Simulation summary

Task: estimate the PET-OMat-S+D3(BJ) (machine-learned potential) result for pyrochlore bismuth ruthenate (-1% (001) biaxial strain).
Answer: E_strain 2.230 meV atom⁻¹ and mean in-plane stress (negative in compression) -2.932 GPa

Task: estimate the PBEsol result for Ba₂TiOF₆ [Cc, No. 9] (-1.5% [010] uniaxial strain).
Answer: E_strain 0.670 meV atom⁻¹ and uniaxial tensile stress (negative in compression) -0.923 GPa

Q: What does PBEsol give for a free-standing 2D crystal of zirconium molybdate (+3.2% in-plane uniaxial strain perpendicular to the shortest lattice vector)?
A: The E_strain is 4.207 meV atom⁻¹ and the in-plane uniaxial stress (+ tensile, − compressive) is 1.785 N/m.

Q: What does PBEsol give for cesium platinum iodide [Fm-3m, No. 225] (+1.2% (001) biaxial strain)?
A: The E_strain is 0.500 meV atom⁻¹ and the mean in-plane stress (negative in compression) is 0.166 GPa.

Task: estimate the PBE+D3 result for ordered Sn₀.₅Si₀.₅ [F-43m, No. 216] (-3% (111) biaxial strain).
Answer: E_strain 22.29 meV atom⁻¹ and mean in-plane stress (negative in compression) -4.477 GPa

Task: estimate the PET-OMat-S (machine-learned potential) result for CoNiSe₂ [P-3m1, No. 164] (ε_biax = +2% in the (0001) plane, all other strains zero).
Answer: E_strain 8.501 meV atom⁻¹ and mean in-plane stress (negative in compression) 4.286 GPa

Task: estimate the MEAM (force field) result for Co7Cu3 [Amm2] (+2% uniaxial strain along [010]).
Answer: E_strain 2.853 meV atom⁻¹ and uniaxial tensile stress (negative in compression) 3.911 GPa

Task: estimate the PET-OMAD-S (machine-learned potential) result for In₂Ga₂P₃As [Pmm2, No. 25] (-2% [100] uniaxial strain).
Answer: E_strain 2.730 meV atom⁻¹ and uniaxial tensile stress (negative in compression) -1.891 GPa

Task: estimate the rigid-ion Morse (force field) result for ZrTiO4 [Cmmm] (-2% biaxial strain in the (001) plane).
Answer: E_strain 13.98 meV atom⁻¹ and mean in-plane stress (negative in compression) -9.886 GPa

Q: What does PBE give for CdSiNSb [P3m1, No. 156] (+0.75% [1-100] uniaxial strain)?
A: The E_strain is 0.317 meV atom⁻¹ and the uniaxial tensile stress (negative in compression) is 0.703 GPa.

Q: What does r2SCAN+D3(BJ) give for ordered NbS₁.₂₅Se₀.₇₅ [P3m1, No. 156] (+1% (0001) biaxial strain)?
A: The E_strain is 2.770 meV atom⁻¹ and the mean in-plane stress (negative in compression) is 2.225 GPa.

Q: What does PET-OMat-S (machine-learned potential) give for a free-standing 2D crystal of Zn₂NBr (in-plane εxx = εyy = -2%)?
A: The E_strain is 8.491 meV atom⁻¹ and the mean in-plane stress (σxx + σyy)/2 (negative in compression) is -2.645 N/m.

Q: What does Stillinger-Weber (force field) give for gallium nitride (-1.5% (11-20) biaxial strain)?
A: The E_strain is 6.292 meV atom⁻¹ and the mean in-plane stress (negative in compression) is -5.877 GPa.

Task: estimate the CHGNet 0.3.0 (machine-learned potential) result for In₂MnFeO₆ [P-6m2, No. 187] (+2.25% [0001]/[1-100] shear strain).
Answer: E_strain 1.140 meV atom⁻¹ and shear stress σs 1.329 GPa

Task: estimate the PET-OMat-S (machine-learned potential) result for PtAgPb [Imma, No. 74] (+1.5% [010]/[100] shear strain).
Answer: E_strain 0.223 meV atom⁻¹ and shear stress σs 0.236 GPa

Task: estimate the PET-OMat-S (machine-learned potential) result for barium nickel fluoride [Cmc2₁, No. 36] (-0.75% [100] uniaxial strain).
Answer: E_strain 0.218 meV atom⁻¹ and uniaxial tensile stress (negative in compression) -0.634 GPa